First-principles data

[LC-ωPBE-D3(BJ)/SMD//B3LYP-D4] Si–N bond cleavage by aqueous H₂PO₄⁻ in the silicon nitride cluster model Si(NHSiH₃)₃-NH₂, 3 further explicit waters, etchant at 1 mol/L, associative path (remark: this method missed its lab check): Gibbs energy change ΔG for forming the prereaction complex from the separated reactants at 25 °C = 11.4 kJ mol⁻¹, relative Gibbs energy of TS1 (Si-O formation, 25 °C, separated reactants taken as zero) = 34.7 kJ mol⁻¹, ΔG of the adduct intermediate with respect to the separate reactants at 25 °C = -15.4 kJ mol⁻¹, Gibbs free energy of TS2 (Si–N bond cleavage) relative to the separated reactants at 25 °C = -8.7 kJ mol⁻¹, G_rel of the product complex (25 °C, reference: infinitely separated reactants) = -58.7 kJ mol⁻¹